dissociation of adsorbed HCOOH into adsorbed HCOO and H on Ru(10-15) at an EtCp precoverage of 1.8 nm⁻², slab cell with a surface area of 1.69 nm² | rev-vdW-DF2 | length of the breaking O-H bond in the transition state 1.32 Å | magnitude of the imaginary frequency at the transition state in the rigid-slab approximation 1069 cm-1 | net atomic Bader charges summed over the adsorbate in the transition state -0.41 e | ZPE correction to Ea,fwd -0.17 eV
reaction HCOOH* → HCOO* + H* on Rh(211) precovered with 1.7 hfac per nm², 1.78 nm² cell, hfac: hexafluoroacetylacetonate | rev-vdW-DF2 (remark: the layer has a lower arrangement that the search missed; the search may have missed a lower arrangement of the layer) | length of the breaking O-H bond in the transition state 1.39 Å | magnitude of the imaginary frequency at the transition state in the rigid-slab approximation 949 cm-1 | net atomic Bader charges summed over the adsorbate in the transition state -0.23 e | ZPE correction to Ea,fwd -0.23 eV